{"formula": "GaAl2Te3", "sg": "C2/m", "xc": "r2SCAN+D3(BJ)", "V/N [Å^3/atom]": 31.2}
{"formula": "BaSrIrBiO6", "sg": "P1", "xc": "MACE-MPA-0 (machine-learned potential)", "V/N [Å^3/atom]": 15.3}